Computed values

* Ga$_{2}$AlP$_{2}$Sb (#156): PET-OMat-S (machine-learned potential) arithmetic mean of the Voigt and Reuss shear moduli 36.75 GPa, E$_{Hill}$ 92.04 GPa, elastic constant C$_{11}$ 114.4 GPa, elastic constant C$_{12}$ 35.73 GPa, elastic constant C$_{13}$ 31.34 GPa, elastic constant C$_{33}$ 132.6 GPa
* B4N3P (Pmm2): GFN1-xTB (tight binding) calculated direct gap E$_{g}$,dir 1.139 eV
* Na$_{3}$BiO$_{4}$ (#65): PET-OMat-S (machine-learned potential) (remark: without LO-TO splitting) highest phonon wavenumber at q = 0 (without LO–TO splitting) 530 1/cm
* Cd$_{6}$Se$_{5}$Te (#156): SevenNet-0 (machine-learned potential) elastic constant C$_{44}$ 10.38 GPa, ν (Hill average) 0.374, isotropic aggregate V$_{P}$ 3.264 km s⁻¹, transverse elastic wave velocity in the polycrystal 1.462 km s⁻¹, Debye temperature from elastic constants 156.4 K